DFT results

With GAM, we obtain for a (110) film of CaZnIn4 (about 13 Å thick (on the ordered crystal's own axes), with Li for the outermost Ca) a theoretical band-gap energy of 0.0 eV. Calculations on Li₄BaSrO₄ (C2/m) with HSE06 (remark: doubtful: it includes the strain energy of another functional's geometry) yield a mixing energy relative to Li₂SrO₂ and Li₂BaO₂ in the P3̄m1 structure of 10.65 meV per atom. With r2SCAN+rVV10, we obtain for a (112̄0)-oriented CrRu₃ surface (P6̄m2) (4.0 Å slab) (remark: doubtful) a near-Fermi-level density of states (DOS, window half-width ≈ 0.2 eV) of 1.202 states/eV per atom. With r2SCAN, we obtain for a (112̄0)-oriented RaPbTeO₆ surface (P312) (11.0 Å slab) (remark: doubtful: the cell isn't fully relaxed) an electron affinity χ of 5.1 eV. With PBEsol, we obtain for BaAu₂GaGe (P4/nmm) a formation energy per atom of -0.6 eV/atom. Calculations on a tin-on-indium substitution (site 5 of 5) in In₅GaNAs₅ (P1) (1-in-10 replacement) with vdW-DF3-opt1 yield a theoretical E_gap (HOMO-LUMO) of 0.000 eV. With rVV10, we obtain for TiSnSe₂Te₂ (P2/m) a frequency of the lowest Γ-point optical mode (negative values denote imaginary frequencies) of 39.97 1/cm. Calculations on Sc₃In₂Al₂N₇ (R3̄m) with optPBE-vdW (remark: doubtful: it includes the strain energy of another functional's geometry) yield a formation energy per atom of -1.1 eV/atom. Calculations on the (100) surface of RbCaCl3 (P4/mbm) (7.4 Å film) with HSE06 yield a theoretical lowest direct bandgap of 6.392 eV. With SevenNet-l3i5 (machine-learned potential), we obtain for a neutral Ar interstitial in Ba3CaTe4 (P2/c) (32-atom cell, from the pure elements) an energy of formation of 0.6 eV. Calculations on a neutral calcium-on-zinc antisite defect in Ca₂Pt₄ZnSi₃ (P4̄m2) (40-atom supercell, elemental reference states) with r2SCAN+SOC (remark: doubtful: it includes the strain energy of another functional's geometry) yield an energy of formation of 0.6 eV. Calculations on a neutral niobium-site vacancy (next to 6 Nb, 5 Si and 4 Ti) in Ti₅Nb₅Si₆ (Cm) (48-atom supercell, elemental reference states) with HSE06 (remark: doubtful: it includes the strain energy of another functional's geometry) yield an energy of formation of 3.4 eV. Calculations on Bi₃InTe₆ (Cmc2₁) with HSE06 yield a theoretical band-gap energy of 0.6 eV. Calculations on Co substituting for Pt (12-fold site) in Ti5Pt3 (P-4m2) (1 in 12) with r2SCAN yield a cell parameter a of 4.943 Å, a length of lattice vector c of 5.050 Å, an average distance from the dopant site to its 12 nearest neighbors of 2.739 Å and a relative change in volume per atom of -0.994 %. With LDA, we obtain for Rb₂AgAuH₆ (I4/mmm) a theoretical widest DOS gap near the Fermi level E_F of 1.896 eV and a theoretical E_gap (HOMO-LUMO) of 1.896 eV. With PET-OMat-S (machine-learned potential), we obtain for a neutral phosphorus-on-aluminum antisite defect (site 3 of 3) in InAl₃P₃As (Cm) (48-atom supercell, elemental reference states) an energy of formation of 2.7 eV. With PBEsol, we obtain for Rb₂AsOF₅ (I4mm) a theoretical lowest direct bandgap of 3.453 eV. With optB88-vdW, we obtain for a (1 1 0)-oriented CaZnSn surface (F4̄3m) (7.0 Å slab) an electron affinity χ of 3.9 eV. Calculations on the (100) surface of BaAl2Sn2 (I4/mmm) (9.3 Å film) with TASK (remark: doubtful) yield a near-Fermi-level density of states (DOS, window half-width ≈ 0.2 eV) of 0.346 states/eV per atom. With r2SCAN, we obtain for a nickel-on-platinum substitution (next to 6 Pt and 6 Rh) in Rh₃Pt₅ (I4/mmm) (1-in-20 replacement) a cell parameter a of 5.485 Å, a length of lattice vector c of 7.781 Å, an average distance from the dopant site to its 12 nearest neighbors of 2.705 Å and a relative change in volume per atom of -0.459 %. Calculations on a neutral vanadium-site vacancy (next to 4 Co and 4 V) in V₅Co (Cmmm) (36-atom supercell, Co-rich conditions) with BEEF-vdW (remark: doubtful: it includes the strain energy of another functional's geometry) yield an energy of formation of 2.4 eV. With PET-OMat-S (machine-learned potential), we obtain for Ag3Zn3Al (P63/m) a bulk modulus B_0 of 84 GPa. With PBEsol, we obtain for neutral lithium in an interstitial position in Sr₂CoNbO₆ (Fm3̄m) (40-atom supercell, elemental reference states) (remark: doubtful) an energy of formation of 0.8 eV. With r2SCAN, we obtain for MgScPd₄Sn₂ (R3̄m) a cell parameter a of 4.592 Å, a length of lattice vector c of 22.51 Å, a mass density of 8.875 g/cm³, a mean nearest-neighbour distance of 2.801 Å and a minimum interatomic distance of 2.794 Å.